rev-vdW-DF2 run on Al(CH3CH(CH2)CH3)3 adsorbed on Al/Sc-terminated Al3Sc(111) precovered with 3.4 N(CH3)2 per nm², supercell area of 2.03 nm² finished: longest Al–C bond in the adsorbed species = 2.00 Å, longest C–C bond in the adsorbed species = 1.54 Å